Computed values

| Compound | System | Functional | Remark | Result |
|---|---|---|---|---|
| wet-etch step in which aqueous OH⁻ breaks the Si-Ge bond of the SiGe cluster model Si(GeH3)2F-GeH3 | associative pathway, 3 additional explicit waters, etchant concentration 1 mol/L | ωB97M-V/SMD//B3LYP-D4 | this method missed its lab check; ωB97M-V's barriers for Ge and SiGe are far above those from measured etch rates | Gibbs energy barrier at 25 °C (largest rise from the reactants or any minimum reached first) 32.7 kJ/mol; log10 of the Eyring rate per bond in s⁻¹ (25 °C, 1 mol/L of etchant) 7.1; log10 of the second-order Eyring rate constant per bond in L mol⁻¹ s⁻¹ (25 °C, dilute limit) 7.1 |
| HF-assisted hydrolysis of the Si-Cl bond of Si(SiH3)3-Cl (cluster model of halogen-etched Si) in water | associative pathway, 3 additional explicit waters, etchant concentration 1 mol/L | DLPNO-CCSD(T)/CBS//B3LYP-D4 plus ωB97M-V/SMD solvation | this method missed its lab check; the vibrations don't confirm a saddle | Gibbs energy barrier at 25 °C (largest rise from the reactants or any minimum reached first) 47.9 kJ/mol; log10 of the Eyring rate per bond in s⁻¹ (25 °C, 1 mol/L of etchant) 4.4 |
| cleavage of the Si-N bond in Si(NHSiH3)3-NH2 (Si3N4 cluster model) by aqueous HF in the presence of HCl | reactants plus 3 explicit H2O, preformed etchant complex conc. 1 M, associative mechanism | r²SCAN-D4/SMD//B3LYP-D4 | this method missed its lab check; ωB97M-V's Si-N barriers are far below those from measured etch rates | Gibbs energy barrier at 25 °C (largest rise from the reactants or any minimum reached first) 40.2 kJ/mol; log10 of the Eyring rate per bond in s⁻¹ (25 °C, 1 mol/L of preassociated etchant) 5.7 |
| aqueous cleavage of the Sb-O bond of Sb(OH)2-OSb(OH)2 (a cluster model of the native oxide of a III-V compound of Sb) by H2O2 (keeping its O-O bond) | associative pathway, 3 additional explicit waters, etchant concentration 1 mol/L | ωB97M-V/C-PCM//B3LYP-D4 | this method missed its lab check | Gibbs energy barrier at 25 °C (largest rise from the reactants or any minimum reached first) 73.3 kJ/mol; log10 of the Eyring rate per bond in s⁻¹ (25 °C, 1 mol/L of etchant) -0.1 |
| the aqueous cleavage of the Si-C bond of Si(OH)3-CH2SiH3 (a cluster model of SiC or SiCO) by water | 2 further explicit waters, in pure water, direct path with no adduct | r²SCAN-D4/SMD//B3LYP-D4 | this method missed its lab check | Gibbs energy barrier at 25 °C (largest rise from the reactants or any minimum reached first) 172.3 kJ/mol; log10 of the Eyring rate per bond in s⁻¹ (25 °C, in pure water) -17.4 |
| reaction of SiF3-H with F⁻ in water that breaks the Si–H bond | with 3 extra explicit water molecules and 1 M etchant, via an associative route other than the lowest route identified | DLPNO-CCSD(T)/CBS//B3LYP-D4 plus ωB97M-V/SMD solvation | this method missed its lab check; rough, as a constrained structure stands in for a saddle | Gibbs energy barrier at 25 °C (largest rise from the reactants or any minimum reached first) 91.9 kJ/mol |
| aqueous cleavage of the Si-Si bond of SiH-Si across the dimer of a nine-atom cage cut from Si(100) and capped with H (a cluster model of silicon) by F⁻ | with 3 extra explicit water molecules and 1 M etchant, via an associative route other than the lowest route identified | r²SCAN-D4/SMD//B3LYP-D4 | this method missed its lab check; rough, as a constrained structure stands in for a saddle | Gibbs energy barrier at 25 °C (largest rise from the reactants or any minimum reached first) 76.6 kJ/mol |
| Si–Ge bond oxidation by peracetic acid in water (SiH(GeH3)(OH)–GeH3 cluster model of SiGe) | 3 additional explicit water molecules, 1 M etchant, stepwise oxidation | PBE0-D3(BJ)/SMD//B3LYP-D4 | this method missed its lab check; ωB97M-V's barriers for Ge and SiGe are far above those from measured etch rates | Gibbs energy barrier at 25 °C (largest rise from the reactants or any minimum reached first) 70.7 kJ/mol; log10 of the Eyring rate per bond in s⁻¹ (25 °C, 1 mol/L of etchant) 0.4 |
| aqueous cleavage of the Si-Cl bond of Si(OSiH3)(OH)2-Cl (a cluster model of SiO2 with leftover Cl) by water (helped by HF) | adduct-free direct alternative to the lowest reaction path identified, at 1 M etchant with 3 more explicit waters | ωB97M-V/SMD//B3LYP-D4 | this method missed its lab check | Gibbs energy barrier at 25 °C (largest rise from the reactants or any minimum reached first) 50.0 kJ/mol |
| Si-Si bond scission by HF(aq) in Si(GeH3)2(OH)-SiH3 (a molecular model of SiGe) | with 3 extra explicit water molecules and 1 M etchant, via an associative route other than the lowest route identified | r²SCAN-D4/SMD//B3LYP-D4 | this method missed its lab check | Gibbs energy barrier at 25 °C (largest rise from the reactants or any minimum reached first) 94.7 kJ/mol |
| aqueous cleavage of the Si-Si bond of SiH-Si at a corner of a ten-atom cage cut from silicon and capped with H, as on a (111) face (a cluster model of silicon) by water | associative pathway in pure water, 3 extra explicit H2O | ωB97M-V/SMD//B3LYP-D4 | this method missed its lab check | Gibbs energy barrier at 25 °C (largest rise from the reactants or any minimum reached first) 139.7 kJ/mol; log10 of the Eyring rate per bond in s⁻¹ (25 °C, in pure water) -11.7 |
| aqueous cleavage of the Sn-O bond of Sn(OH)3-OIn(OH)2(H2O) (a cluster model of an oxide of In, Ga, Zn or Sn, such as IGZO or ITO) by oxalic acid | 3 additional explicit waters, etchant concentration 1 mol/L, via initial coordination of the entering group to the metal | ωB97M-V/SMD//B3LYP-D4 | this method missed its lab check; the metal has fewer neighbors than in many solids, so may react far more easily than its film; the metal may hold too few waters; ωB97M-V's barriers on metals are below measured ones; forms with a further bridge, which can be much lower, were left out | Gibbs energy barrier at 25 °C (largest rise from the reactants or any minimum reached first) 65.7 kJ/mol; log10 of the Eyring rate per bond in s⁻¹ (25 °C, 1 mol/L of etchant) 1.3 |
| wet-etch step in which aqueous HF2⁻ breaks the Ge-Si bond of the SiGe cluster model GeH(SiH3)(OH)-SiH3 | extra explicit H2O: 3, etchant: 1 mol/L, pathway: direct, no adduct | ωB97M-V/C-PCM//B3LYP-D4 | this method missed its lab check; ωB97M-V's barriers for Ge and SiGe are far above those from measured etch rates | Gibbs energy barrier at 25 °C (largest rise from the reactants or any minimum reached first) 142.5 kJ/mol; log10 of the Eyring rate per bond in s⁻¹ (25 °C, 1 mol/L of etchant) -12.2 |
| aqueous scission of the silicon–oxygen bond in Si(OSiH3)3-OH (a molecular model for SiO2) by HF in the presence of H3O⁺ | reactants plus 3 explicit H2O, preformed etchant complex conc. 1 M, associative mechanism | ωB97M-V/C-PCM//B3LYP-D4 | this method missed its lab check | Gibbs energy barrier at 25 °C (largest rise from the reactants or any minimum reached first) 80.7 kJ/mol; log10 of the Eyring rate per bond in s⁻¹ (25 °C, 1 mol/L of preassociated etchant) -1.3 |
| aqueous-phase Ge–O bond scission by Cl⁻ in the Ge(OH)3-OSiH3 model cluster for the oxide of SiGe | associative pathway, 3 additional explicit waters, etchant concentration 1 mol/L | ωB97M-V/C-PCM//B3LYP-D4 | this method missed its lab check | Gibbs energy barrier at 25 °C (largest rise from the reactants or any minimum reached first) 85.2 kJ/mol; log10 of the Eyring rate per bond in s⁻¹ (25 °C, 1 mol/L of etchant) -2.1 |
| attack of the F⁻ ion on SiH(SiH3)2–Br (a cluster mimicking halogen-etched silicon) with Si–Br bond cleavage under aqueous conditions | associative pathway, 3 additional explicit waters, etchant concentration 1 mol/L | ωB97M-V/C-PCM//B3LYP-D4 | this method missed its lab check; rough, as its top isn't a saddle | Gibbs energy barrier at 25 °C (largest rise from the reactants or any minimum reached first) 38.5 kJ/mol; log10 of the Eyring rate per bond in s⁻¹ (25 °C, 1 mol/L of etchant) 6.0 |